Simulation summary

When hexagonal YAlO3 (space group P6_3/mmc) is calculated with LDA (remark: doubtful: it includes the strain energy of another functional's geometry), the energy relative to the I4/mcm phase is 79.05 meV atom⁻¹.

We ran PBE on MgTiO3 perovskite (space group Pnma) and found that its energy relative to the I4/mcm phase is -172.1 meV atom⁻¹.

We ran r2SCAN on rhombohedral perovskite LaAlO3 and found that its energy relative to the I4/mcm phase is -0.10 meV atom⁻¹.

When B1 InSe is calculated with LDA (remark: doubtful: it includes the strain energy of another functional's geometry), the energy relative to the I4/mcm phase is -42.70 meV atom⁻¹.

When TlAlF4 (space group C2/c) is calculated with rSCAN (remark: doubtful: it includes the strain energy of another functional's geometry), the energy relative to the I4/mcm phase is -4.52 meV atom⁻¹.

We ran PBE on SrHfO3 (space group P4/mbm) and found that its energy relative to the I4/mcm phase is 6.13 meV atom⁻¹.

When SrTaNO2 (space group Ama2) is calculated with PBE (remark: doubtful: it includes the strain energy of another functional's geometry), the energy relative to the I4/mcm phase is -46.06 meV atom⁻¹.

When cubic SrSnO3 (space group Pm-3m) is calculated with LDA, the energy relative to the I4/mcm phase is 53.57 meV atom⁻¹.

When ScAlO3 (space group Imma) is calculated with LDA (remark: doubtful: it includes the strain energy of another functional's geometry), the energy relative to the I4/mcm phase is -107.8 meV atom⁻¹.

We ran r2SCAN on cubic LaScO3 (remark: doubtful: it includes the strain energy of another functional's geometry) and found that its energy relative to the I4/mcm phase is 135.2 meV atom⁻¹.